Simulation summary

- the aqueous cleavage of the Si-C bond of SiF3-CH2SiH3 (a cluster model of SiC or SiCO) by F⁻ with NH4⁺, 3 further explicit waters, etchant at 1 mol/L, its parts already together, associative path: LC-ωPBE-D3(BJ)/SMD//B3LYP-D4 (remark: this method missed its lab check; the change with temperature is unreliable) decadic logarithm of the Eyring–Polanyi rate per bond in s⁻¹ at 80 °C with the pre-formed etchant complex at 1 mol dm⁻³ -6.2